Calculated properties

With HISS, we obtain for an O vacancy with extra NH, near the a-SiO2/a-InGaZnO4 interface (0.3 Å into the amorphous SiO2 from interface 1) (remark: one site in one model; shallow levels aren't counted; the passivant doesn't stay bonded at the defect; includes a wider rearrangement of the stack; a more oxidized form may be more stable) an equilibrium trap charge state with EF at Ev of a-InGaZnO4 of 6 e and an equilibrium defect charge in the n-type limit, EF = EC of amorphous InGaZnO4 of 0.00 e.